an O vacancy near the interface of Al2O3 on In-terminated InAs(001), 1.8 Å into the amorphous Al2O3 from interface 2, the lower cation-terminated (001) face of InAs against Al2O3, at a site bonded to 3 Al by HISS (remark: one site in one model; shallow levels aren't counted; the defect moves or rebonds away from this site; a lower structure may be missing) => stable charge from the valence band maximum to the conduction band minimum of InAs 2 e